{"compound": "HgAl₂S₄", "space_group": "I4̄, #82", "system": "mobile electrons", "method": "HSE06 + SOC", "thermoelectric power at 600 K and a carrier density of 1e+18 cm⁻³ [μV/K]": -421, "thermoelectric power at 600 K and a carrier density of 1e+19 cm⁻³ [μV/K]": -230, "thermoelectric power at 600 K and a carrier density of 1e+20 cm⁻³ [μV/K]": -81}
{"compound": "alpha-aluminum oxide", "space_group": "R3̄c, #167", "system": "mobile holes (h⁺)", "method": "HSE06 + SOC", "thermoelectric power at 600 K and a carrier density of 1e+18 cm⁻³ [μV/K]": 831, "thermoelectric power at 600 K and a carrier density of 1e+19 cm⁻³ [μV/K]": 633, "thermoelectric power at 600 K and a carrier density of 1e+20 cm⁻³ [μV/K]": 435, "thermoelectric power at 600 K and a carrier density of 1e+21 cm⁻³ [μV/K]": 242}
{"compound": "Cd2Sn2Sb3As", "space_group": "C2", "system": "holes", "method": "r2SCAN + SOC", "remark": "The undoped crystal's own electrons and holes change the coefficient by 10 μV/K or more up to 10¹⁹ per cm³ at 300 K, up to 10¹⁹ at 600 K and up to 10²⁰ at 900 K, and the second set's often at heavier doping and lower temperature too. Those values, of which some even have their sign reversed, hang on the gap, and on giving electrons and holes the same relaxation time. r2SCAN usually makes a gap too narrow. HSE06 gives these bands a gap of 0.04 eV", "thermoelectric power at 600 K and a carrier density of 1e+18 cm⁻³ [μV/K]": -54, "thermoelectric power at 600 K and a carrier density of 1e+19 cm⁻³ [μV/K]": 117, "thermoelectric power at 600 K and a carrier density of 1e+20 cm⁻³ [μV/K]": 141, "thermoelectric power at 600 K and a carrier density of 1e+21 cm⁻³ [μV/K]": 59}
{"compound": "Cs₂Pt₃S₄", "space_group": "Fmmm, #69", "system": "mobile electrons", "method": "HSE06 + SOC", "thermoelectric power at 600 K and a carrier density of 1e+18 cm⁻³ [μV/K]": -742, "thermoelectric power at 600 K and a carrier density of 1e+19 cm⁻³ [μV/K]": -543, "thermoelectric power at 600 K and a carrier density of 1e+20 cm⁻³ [μV/K]": -345, "thermoelectric power at 600 K and a carrier density of 1e+21 cm⁻³ [μV/K]": -149}
{"compound": "BaGa₂As₂O₇", "space_group": "R32, #155", "system": "mobile electrons", "method": "HSE06 + SOC", "thermoelectric power at 600 K and a carrier density of 1e+18 cm⁻³ [μV/K]": -726, "thermoelectric power at 600 K and a carrier density of 1e+19 cm⁻³ [μV/K]": -528, "thermoelectric power at 600 K and a carrier density of 1e+20 cm⁻³ [μV/K]": -330, "thermoelectric power at 600 K and a carrier density of 1e+21 cm⁻³ [μV/K]": -132}
{"compound": "BiZnInS₄", "space_group": "Imma, #74", "system": "mobile electrons", "method": "r2SCAN + SOC", "remark": "The undoped crystal's own electrons and holes change the coefficient by 10 μV/K or more up to 10¹⁸ per cm³ at 900 K, and the second set's often at heavier doping and lower temperature too. Those values hang on the gap, and on giving electrons and holes the same relaxation time. r2SCAN usually makes a gap too narrow. HSE06 gives these bands a gap of 1.20 eV", "thermoelectric power at 600 K and a carrier density of 1e+18 cm⁻³ [μV/K]": -407, "thermoelectric power at 600 K and a carrier density of 1e+19 cm⁻³ [μV/K]": -217, "thermoelectric power at 600 K and a carrier density of 1e+20 cm⁻³ [μV/K]": -86}
{"compound": "Au₂HfTe₃", "space_group": "C2/m, #12", "system": "mobile holes (h⁺)", "method": "r2SCAN + SOC", "remark": "The undoped crystal's own electrons and holes change the coefficient by 10 μV/K or more up to 10¹⁹ per cm³ at 600 K and up to 10²⁰ at 900 K, and the second set's often at heavier doping and lower temperature too. Those values, of which some even have their sign reversed, hang on the gap, and on giving electrons and holes the same relaxation time. r2SCAN usually makes a gap too narrow. HSE06 gives these bands a gap of 0.71 eV", "thermoelectric power at 600 K and a carrier density of 1e+18 cm⁻³ [μV/K]": 20, "thermoelectric power at 600 K and a carrier density of 1e+19 cm⁻³ [μV/K]": 349, "thermoelectric power at 600 K and a carrier density of 1e+20 cm⁻³ [μV/K]": 237, "thermoelectric power at 600 K and a carrier density of 1e+21 cm⁻³ [μV/K]": 83}
{"compound": "IrSb₂", "space_group": "P2₁/c, #14", "system": "mobile electrons", "method": "r2SCAN + SOC", "remark": "The undoped crystal's own electrons and holes change the coefficient by 10 μV/K or more up to 10¹⁸ per cm³ at 600 K and up to 10²⁰ at 900 K, and the second set's often at heavier doping and lower temperature too. Those values, of which some even have their sign reversed, hang on the gap, and on giving electrons and holes the same relaxation time. HSE06 gives these bands a gap of 0.81 eV", "thermoelectric power at 600 K and a carrier density of 1e+18 cm⁻³ [μV/K]": -265, "thermoelectric power at 600 K and a carrier density of 1e+19 cm⁻³ [μV/K]": -503, "thermoelectric power at 600 K and a carrier density of 1e+20 cm⁻³ [μV/K]": -317, "thermoelectric power at 600 K and a carrier density of 1e+21 cm⁻³ [μV/K]": -132}